Hf₀.₅Zr₀.₅O₂ (orthorhombic, (100) orientation) on SiO₂ (amorphous), Hf atom (bonded to 6 O at 1.95 to 2.32 Å; 2.7 Å from the defect's centre; 1.3 Å into the orthorhombic Hf0.5Zr0.5O2 from the interface) at an O vacancy (charge +2; 3.0 Å into the orthorhombic Hf0.5Zr0.5O2 from the interface) in a stack / HSE06 hybrid DFT (remark: one small model of the interface; the alloy is an ordered stand-in) / IAO atomic charge of hafnium in the electronic ground state: 1.55 e